When Mg2CdO3 (space group Cmc21, #36) is calculated with HSE06 hybrid DFT, the net spin moment is 0.00 μB per atom.
When Lu6Ge4O17 (space group P2/c) is calculated with r2SCAN meta-GGA, the compression modulus is 123 GPa.
We ran the study of doping limits (r2SCAN, against HSE06's band edges) on Zn2Si2As3P (space group C2, #5) and found that its upper limit of the Fermi level under n-type doping, measured down from the CBM is 0.32 eV and its p-type doping limit above the VBM is -0.28 eV.
We ran DFT (PBEsol) on ScFeSi (space group Pnma, #62) and found that its V/N is 14.2 Å3/atom.
We ran r2SCAN meta-GGA on ScGaO3 (space group P63cm, #185) and found that its formation energy from the elements is -2.97 eV atom⁻¹.
When chromium gallium carbide (space group P63/mmc, #194) is calculated with r2SCAN meta-GGA, the max. atomic moment is 1.84 μB, the saturation magnetisation μ_0M_s is 0.00 T, the Fermi-level spin polarization magnitude is 0.00 % and the magnetic energy difference ΔE = E_other − E_FM (lowest-energy other order) is -102 meV per magnetic atom.
We ran r2SCAN meta-GGA on Cu3TaSe2S2 (space group Cmm2, #35) and found that its net spin moment is 0.00 μB per atom.
We ran r2SCAN meta-GGA on the S_i defect in HfZr5C6 (space group C2/m, #12) (remark: with one C atom pushed out of its site) and found that its partial atomic volume of a single added S atom is 21.0 Å^3.